Computed values

amorphous SiO2 surface bearing 4.1 OH groups per nm², reaction O-H* + MoCp2H2 → O-MoH(C5H5)2* + H2 (MoCp2H2 = bis(cyclopentadienyl)dihydridomolybdenum) at a full inhibitor layer of (dimethylamino)trimethylsilane (bound by SiMe3(NMe2) + H* → SiC3H9* + C2H7N; 2.8 per nm²), 1.45 nm² supercell
functional: r2SCAN+rVV10
remark: not checked against measurements; one patch of a glass that a learned potential made; the slab has a lower form
reaction energy (from the separated reactants to the adsorbed products): 1.72 eV
reaction energy (from the separated reactants to the separated products): 1.55 eV

Ne + Pb system (two neutral atoms in free space), lowest electronic state found, relative to the separated-atom limit
functional: scalar-relativistic LDA
remark: not checked against measurements; lacks spin-orbit coupling, which matters here
interaction energy (0.9 Å apart): 165.2 eV
interaction energy (1 Å apart): 106.4 eV
interaction energy (1.1 Å apart): 67.71 eV
interaction energy (1.2 Å apart): 43.05 eV
interaction energy (1.3 Å apart): 27.45 eV
interaction energy (1.4 Å apart): 17.57 eV